Computed values

When the W<sub>5</sub>Mo<sub>3</sub>(110) surface (space group P4/mmm) (film 4.4 angstroms in thickness) is calculated with r²SCAN, the average distance from each atom to its closest neighbor is 2.578 Å, the film thickness t from the outermost nuclear positions is 2.096 Å and the min. internuclear distance is 2.576 Å.